Simulation summary

Formula & Space group & Theory & m$_h$ (∥ ab) [mₑ] & Hole effective mass along [001] [mₑ] \\
\hline
BaBe$_2$N$_2$ & I4/mcm & DFT (r2SCAN) & 1.5 & 37 \\